DFT-PBEsol gives B2NP in P3m1 (biaxially strained by +1% in the (10-10) plane) a lowest Γ-point phonon frequency excluding acoustic modes (imaginary reported as negative) of 269.6 cm-1.
DFT (LDA) gives ordered Ga0.5Al0.5N in P4/nmm (biaxially strained by +1.6% in the (001) plane) a cell volume per atom of 8.9 Å³/atom.
RS-DDH predicts that ordered Ga0.5Al0.5P0.75Sb0.25 in R3m (sheared by +4.5% between the [0001] and [1-100] axes) has a calculated direct band gap of 0.744 eV.
DFT-PBEsol gives YAgSSe in R-3m an εs of 20.0.